Calculated properties

compound; theory; result
surface-bound CH₃CCHC(CH₃)O on aluminum-terminated θ-CuAl₂(001); rev-vdW-DF2; "shortest bond from adsorbate C to surface Al 2.03 Å; shortest bond from adsorbate O to surface Al 1.83 Å; longest C-C bond length within the adsorbate 1.54 Å; C-O bond length within the adsorbate 1.31 Å"
CH3C(CH2)OH adsorbed on Al-terminated RuAl(100); rev-vdW-DF2; "shortest bond from adsorbate C to surface Al 2.07 Å; shortest bond from adsorbate O to surface Al 1.97 Å; longest C-C bond length within the adsorbate 1.54 Å; C-O bond length within the adsorbate 1.55 Å"
HCN adsorbed on Al/Sc-terminated Al3Sc(111); rev-vdW-DF2; "shortest bond from adsorbate C to surface Al 2.06 Å; shortest bond from adsorbate C to surface Sc 2.44 Å; shortest bond from adsorbate N to surface Al 1.91 Å; shortest bond from adsorbate N to surface Sc 2.16 Å; C-H bond length within the adsorbate 1.11 Å; C-N bond length within the adsorbate 1.51 Å"